Simulation summary

Crystal, Symmetry, Case, Functional, Remark, Result
Sc2CuO4, P4/ncc, -, r²SCAN, not the ground state, net magnetic moment μ 0.1 Bohr magnetons per atom
Pd₅Mg, "Cmmm, No. 65", under biaxial strain of +1.2% in the (001) plane, EAM (force field), -, mean atomic volume 16 Å3/atom
NaSr2InI6, R3, -, r²SCAN, -, enthalpy of formation -1.7 eV/atom
MgCsBr₃, "P6₃/mmc, No. 194", -, GGA-PBEsol, -, bulk modulus B 15 GPa
Cu₄TiAgPt₄, "Pmmm, No. 47", under biaxial strain of -4.5% in the (100) plane, CHGNet 0.3.0 (machine-learned potential), -, "ΔE vs. the undeformed cell 28.41 meV atom⁻¹; average in-plane normal stress (+ tensile, − compressive) -7.086 GPa"
RbCaAt3, P63/mmc, -, r²SCAN, without LO-TO splitting, maximum zone-center phonon frequency (no LO-TO splitting) 226 cm-1
LuRb₃Br₅Cl, "P1, No. 1", -, GGA-PBEsol, -, conduction-band effective mass 0.38 m_e
Ni₂Ti, "Fd3̄m, No. 227", -, PET-OMat-S (machine-learned potential), -, bulk modulus B 183 GPa
ordered Zn₀.₅Hg₀.₅S, "Pmn2₁, No. 31", under biaxial strain of +1.5% in the (001) plane, Stillinger-Weber (force field), -, mean atomic volume 25 Å3/atom
W2NbC2Si, Amm2, -, optPBE-vdW, -, DOS within ~0.2 eV of EF 0.434 states/eV per atom
NbHf₂N₂, "R3m, No. 160", -, PBEsol+DMFT, -, largest local d moment surviving at long times in the paramagnet 0.085 μB; max. instantaneous d moment 1.585 μB; effective mass enhancement 1.014
δ-Ni₃Nb, -, -2% [010] uniaxial strain, GGA-PBEsol, without LO-TO splitting, maximum zone-center phonon frequency (no LO-TO splitting) 285 cm-1